DFT results

| Formula | System | Theory | Remark | Zr 3d5/2 binding energy (referenced to the vacuum level of the adsorbate-free surface, calibrated to one measured line) [eV] |
|---|---|---|---|---|
| hydroxylated monoclinic ZrO2(-111), with 4.5 bridging OH per nm² | surface Zr atom (bonded to 6 O, and to F of the adsorbate; 1.2 Å below the adsorbate-free surface's top heavy atom) beside reacted CF2 (split into CHFO (with OH from the slab, on Zr) and F (on Zr)), coverage 0.75 per nm² | PBEsol ΔSCF on r²SCAN+rVV10 geometries | its lab check passed, but had no case like this; its calibration, in a metal, may not carry over; other products may be lower; less sure for a transition metal in a compound | 186.06 |